BiIn5Ag2Ni2 (space group P3m1), +1.5% biaxial strain in the (0001) plane | PBEsol | strain energy Es: 3.053 meV/atom | average in-plane stress (tensile positive): 1.555 GPa
Cu5Li4 (space group I4/mmm) | PET-OMat-S (machine-learned potential) | elastic constant C44: 34.62 GPa | Voigt-Reuss-Hill Poisson ratio ν_VRH: 0.326 | longitudinal wave velocity of the polycrystalline aggregate: 4.296 km/s | shear sound speed (polycrystalline): 2.182 km/s | Debye temperature ΘD from the average sound velocity: 312.5 K
TaO (space group I-4m2), on the lattice of VO | HSE06 | calculated band gap: 0.0 eV
MoZr3CN3 (space group P4/mmm) | MACE-MPA-0 (machine-learned potential) (remark: without LO-TO splitting) | highest Γ-point phonon frequency: 468 cm⁻¹
Al2CoCu2Nb (space group Pmma) | r2SCAN | maximum first-shell bond length around copper: 3.059 angstrom
MgCd4Se5 (space group I-4) | GW (G₀W₀@PBE) | calculated band gap: 1.9 eV
Al5N3PAs (space group Imm2) | PBEsol | density of states N(E) averaged over approximately EF ± 0.2 eV: 0.051 states/eV per atom
Hf2TaS2Se4 (space group P3m1) | TASK | density of states N(E) averaged over approximately EF ± 0.2 eV: 0.261 states/eV per atom
AlHf2N (space group R-3m) | PBEsol | average volume per atom: 15 Å3/atom
NaCl-type SnTe, +1.5% uniaxial strain along [111] | r2SCAN | a-axis lattice constant: 6.384 angstrom | density: 6.289 g/cc | ⟨dNN⟩: 3.192 angstrom | shortest bond length from Te to its first coordination sphere: 3.192 angstrom | maximum first-shell bond length around tellurium: 3.192 angstrom | mean transverse strain ε_trans: -0.552 % [measured: unstrained SnTe (Fm-3m): a = 6.33 Å; unstrained SnTe (rock salt, Fm-3m): density = 6410 kg/m³ (300 K)]
Mn2GeI6 (space group C2/m) | MVS | electron effective mass: 1.29 mₑ
Co2IrRu3Ta2 (space group Pmm2) | OFR2 (remark: doubtful: it includes the strain energy of another functional's geometry) | E_form: -0.3 eV atom⁻¹
NiZnLi2F7 (space group Ima2) | PBE+U | E_form: -2.5 eV atom⁻¹
In3PtAu2 (space group P4/mmm), on the lattice of Mg3PtAu2 | LDA | density of states N(E) averaged over approximately EF ± 0.2 eV: 0.263 states/eV per atom
Au3Pd4Ta2 (space group C2/m) | HSE06 | density of states N(E) averaged over approximately EF ± 0.2 eV: 0.196 states/eV per atom
Al2AgPd6 (space group Fmmm), on the lattice of Pd6CuAl2 | MACE-MPA-0 (machine-learned potential) | modulus of rigidity (Hill average): 56.29 GPa | E_VRH: 153.3 GPa | Voigt-Reuss-Hill Poisson ratio ν_VRH: 0.362 | longitudinal wave velocity of the polycrystalline aggregate: 5.070 km/s | shear sound speed (polycrystalline): 2.359 km/s | Debye temperature ΘD from the average sound velocity: 323.6 K
Ruddlesden–Popper Sr3Ti2O7 (space group I4/mmm) | HSE06 | calculated smallest direct gap: 3.735 eV
InAgSb (space group R3m) | PET-OMAD-S (machine-learned potential) | average volume per atom: 23 Å3/atom
Ni2Co2IrSi10 (space group R3m) | LDA | average volume per atom: 13 Å3/atom
In2Te (space group Cmcm), at 1 GPa | r2SCAN | maximum first-shell bond length around indium: 3.165 angstrom | volume strain εV: -3.044 %
C5H16N2O10P2 (space group P-1), at 0.5 GPa | DD-PBE0 | calculated smallest direct gap: 7.591 eV
Li3Ni12Co (space group P4/mmm) | PBEsol | magnetic moment per atom: 0.5 Bohr magnetons per atom
Ni2Ta (space group Cmmm) | r2SCAN | E_form: -0.1 eV atom⁻¹
Zr3O (space group P6322) | PBEsol | bulk modulus K: 144 GPa
Pt3Ag7 (space group C2/m), +1.5% biaxial strain in the (001) plane | r2SCAN+SOC | density of states N(E) averaged over approximately EF ± 0.2 eV: 0.334 states/eV per atom
AlV2TiC2 (space group P63/mmc) | r2SCAN | E_form: -0.8 eV atom⁻¹
ZnFeSr2O6 (space group Fm-3m) | HSE06 | magnetic moment per atom: 0.4 Bohr magnetons per atom
thiogallate-type Al2CdSe4, +0.8% biaxial strain in the (001) plane | PBEsol (remark: doubtful) | hole effective mass mh* harmonically averaged over directions: 0.405 mₑ
SnAgSr (space group P-6m2) | HSE03 (remark: doubtful) | Fermi velocity averaged over the Fermi surface: 9.122 10⁵ m/s
Ti2ZrBa3O9 (space group Pmm2), +2% biaxial strain in the (010) plane | r2SCAN | average volume per atom: 14 Å3/atom
NiPdFe3Mn3 (space group Cmcm) | MACE-MPA-0 (machine-learned potential) | average volume per atom: 13 Å3/atom
Cr5B3 (space group I4/mcm), +2.25% shear strain between [001] and [100] | LDA | calculated band gap: 0.0 eV [measured: unstrained Cr5B3 (I4/mcm): band gap = 0 eV (metallic, no gap)]